Calculated properties

| compound | space group | functional | formation enthalpy [eV/atom] |
|---|---|---|---|
| K$_2$SnO$_3$ | Cmc2$_1$, No. 36 | DFT (r2SCAN) | -1.78 |
| Ba$_2$GaGe$_3$F$_2$ | P-4m2, No. 115 | DFT-PBEsol | -1.69 |